Q: What does DFT-r2SCAN give for monoclinic CsHSO4?
A: The bulk modulus is 18 GPa.

Task: estimate the DFT-r2SCAN result for Y3Ni4P4 in Immm.
Answer: bulk modulus 142 GPa

Task: estimate the DFT-r2SCAN result for Ca2PtCu3Ga4 in P-4m2.
Answer: bulk modulus 86 GPa

Q: What does DFT-r2SCAN give for Ti3NbSn2 in Cmmm?
A: The bulk modulus is 124 GPa.

Task: estimate the DFT-r2SCAN result for Mn2Fe2IrPtAl2 in P-4m2.
Answer: bulk modulus 161 GPa

Task: estimate the r²SCAN+rVV10 result for C20H28S4 in P-1.
Answer: bulk modulus 11 GPa

Q: What does r²SCAN+U give for fluorite UO2?
A: The bulk modulus is 204 GPa.
When it is measured, the bulk modulus is 207 GPa (uraninite, isothermal, static compression).

Task: estimate the DFT-r2SCAN result for Y3CoGa3Si2 in P-62m.
Answer: bulk modulus 92 GPa